GGA-PBEsol predicts that Be4Hg2SeTe5 [P3m1] has a formation energy per atom of -0.23 eV/atom.
GGA-PBEsol gives Ba2CaMoO6 [C2/m] a formation energy per atom of -2.76 eV/atom.
GGA-PBEsol predicts that Al4Ir3Rh [P2/m] has a formation energy per atom of -0.80 eV/atom.
HSE predicts that O6Sr2UZn [Fm-3m] has a formation energy per atom of -2.84 eV/atom.
PET-MAD-S 1.6 (machine-learned potential) gives C3GeSi10 [R3m] (remark: doubtful: it includes the strain energy of another functional's geometry) a formation energy per atom of 0.61 eV/atom.
GGA-PBEsol gives Fe4CoPdMn2 [I4/mmm] (remark: doubtful) a formation energy per atom of 0.05 eV/atom.
HSE gives GaYZn [Imm2] (remark: doubtful: it includes the strain energy of another functional's geometry) a formation energy per atom of -0.63 eV/atom.
TM predicts that Cl5Rb2Tl [I4mm] has a formation energy per atom of -1.47 eV/atom.
HSE gives Al4La2Li3Mg [P-4m2] a formation energy per atom of -0.21 eV/atom.
r²SCAN predicts that HgPb3SnTe5 [R3m] has a formation energy per atom of -0.35 eV/atom.
GGA-PBEsol gives GeMnO3 [R32] (remark: not the ground state) a formation energy per atom of -1.49 eV/atom.
SevenNet-l3i5 (machine-learned potential) predicts that Te5Zr [Cmcm] (remark: doubtful: it includes the strain energy of another functional's geometry) has a formation energy per atom of -0.51 eV/atom.
SevenNet-l3i5+D3(BJ) (machine-learned potential) gives Hf2S8SnZr [C2/m] a formation energy per atom of -1.37 eV/atom.
GAM predicts that GeHf3Nb3Si2 [P-62m] has a formation energy per atom of -0.62 eV/atom.
GGA-PBEsol predicts that GeNiV [I4/mmm] has a formation energy per atom of -0.26 eV/atom.
MS0 gives ClCuLaO7Ta2 [P4/mmm] (remark: doubtful: it includes the strain energy of another functional's geometry) a formation energy per atom of -2.65 eV/atom.
BEEF-vdW gives AlCoGa [P4_2/mmc] a formation energy per atom of -0.32 eV/atom.
r2SCAN+SOC predicts that As4Ca3Cd2 [C2/m] (remark: doubtful: it includes the strain energy of another functional's geometry) has a formation energy per atom of -0.95 eV/atom.
HSE gives Ag2S2SnTe [Imm2] a formation energy per atom of -0.29 eV/atom.
BEEF-vdW predicts that CuLa3 [Cmcm] (remark: doubtful: it includes the strain energy of another functional's geometry) has a formation energy per atom of -0.10 eV/atom.
WC gives HfTi3O8 [C222] (remark: doubtful: it includes the strain energy of another functional's geometry) a formation energy per atom of -3.30 eV/atom.
PET-MAD-S 1.6 (machine-learned potential) predicts that KP6Rb [P4/nbm] has a formation energy per atom of 0.05 eV/atom.
HSE predicts that RuTaW6 [P4/mmm] has a formation energy per atom of 0.05 eV/atom.
LAK gives TiCuB [R-3m] (remark: doubtful: it includes the strain energy of another functional's geometry) a formation energy per atom of -0.42 eV/atom.